First-principles data

CaMg5P4 (P-3m1) by rSCAN -> formation energy -0.97 eV/atom
Cd2Hg2SSeTe2 (Amm2) by hybrid DFT (HSE06) -> formation energy -0.44 eV/atom
AuInTe2 (I-42d) by rSCAN (remark: doubtful: it includes the strain energy of another functional's geometry) -> formation energy -0.30 eV/atom
TaCu2 (I4/mmm) by DFT (PBEsol) -> formation energy 0.09 eV/atom
Cs2Rb2AuI3 (Cmmm) by PET-MAD-S 1.6+D3(BJ) (machine-learned potential) -> formation energy -1.50 eV/atom
ScAgAu (I4mm) by AM05 -> formation energy -0.60 eV/atom
Al3AsSb2 (P3m1) by DFT (LDA) (remark: doubtful: it includes the strain energy of another functional's geometry) -> formation energy -0.23 eV/atom
Rb2FeIr3As4 (C222) by PET-OMat-S (machine-learned potential) -> formation energy -0.42 eV/atom